[r2SCAN ΔSCF on r2SCAN+rVV10 geometries] hydroxylated monoclinic ZrO2(-111), with 4.5 bridging OH per nm², surface Zr atom (bonded to 6 O, and to N of the adsorbate; 1.5 Å below the adsorbate-free surface's top heavy atom) beside intact adsorbed pyridine, coverage 0.75 per nm² (remark: its lab check passed, but had no case like this; less sure for a transition metal in a compound): zirconium 3d5/2 core-electron binding energy shift (ΔCEBE) from the same level in the substrate = -0.21 eV, initial-state component of the Zr 3d5/2 binding energy shift with respect to the substrate line = -0.29 eV, core-hole screening contribution to the Zr 3d5/2 BE shift relative to the substrate signal = 0.08 eV